Calculated properties

## rhombohedral RbZn4P3 (No. 166), neutral vacant P site (4-fold site), calculated in a cell of 32 atoms
PBEsol results
remark: doubtful: the moment doesn't fit the electron count, so bands are partly filled on this k-mesh
total spin magnetic moment of the cell: 0.556 μ_B
maximum site-projected spin moment: 0.061 μ_B